Simulation summary

[DFT-r2SCAN] AlAg2BSe4 (I-4): volumetric mass density = 5.411 g/cm3, average nearest-neighbour interatomic distance = 2.266 Å, lattice parameter a = 5.870 Å, length of lattice vector c = 10.14 Å, avg. NN distance at the Al site (4 neighbors) = 2.404 Å
[r²SCAN+D3(BJ)] VCu2Te4 (P-42m): volumetric mass density = 5.952 g/cm3, average nearest-neighbour interatomic distance = 2.519 Å, lattice parameter a = 5.722 Å, length of lattice vector c = 5.866 Å, mean interatomic distance between tellurium and its 3 nearest neighbouring atoms = 2.536 Å
[DFT-r2SCAN] VTiGeSi3 (C2): volumetric mass density = 5.176 g/cm3, average nearest-neighbour interatomic distance = 2.509 Å, lattice parameter a = 4.724 Å, unit-cell parameter b = 8.196 Å, length of lattice vector c = 4.847 Å, β (conventional cell) = 119.0 °
[DFT-r2SCAN] Al2AgCuS2Se2 (P1): volumetric mass density = 4.356 g/cm3, average nearest-neighbour interatomic distance = 2.334 Å, lattice parameter a = 5.625 Å, unit-cell parameter b = 5.634 Å, length of lattice vector c = 6.646 Å, avg. NN distance at the Al site (4 neighbors) = 2.334 Å
[DFT-PBEsol] ZnNiO2 (Pmmm): volumetric mass density = 7.030 g/cm3, average nearest-neighbour interatomic distance = 2.096 Å, lattice parameter a = 2.960 Å, unit-cell parameter b = 2.967 Å, length of lattice vector c = 4.197 Å, avg. NN distance at the Zn site (6 neighbors) = 2.097 Å
[DFT-r2SCAN] A15 trichromium silicide, -3.6% biaxial strain in the (110) plane: volumetric mass density = 7.134 g/cm3, average nearest-neighbour interatomic distance = 2.259 Å, minimum first-shell distance around Si = 2.432 Å, d_max from Si to its first coordination shell = 2.547 Å, strain along the (110) plane normal = 2.569 %; vs observed: unstrained Cr3Si (Pm-3n): density 6.46 g/cm³ (X-ray density)
[DFT-r2SCAN] Nb2Si (P63/mmc): volumetric mass density = 7.297 g/cm3, average nearest-neighbour interatomic distance = 2.656 Å, lattice parameter a = 4.572 Å, length of lattice vector c = 5.377 Å, Nb-site bond distance averaged over the first neighbor shell = 2.880 Å
[DFT-r2SCAN] In2Al2PBi3 (P-4m2): volumetric mass density = 6.125 g/cm3, average nearest-neighbour interatomic distance = 2.700 Å, lattice parameter a = 4.481 Å, length of lattice vector c = 12.71 Å, avg. NN distance at the Bi site (4 neighbors) = 2.789 Å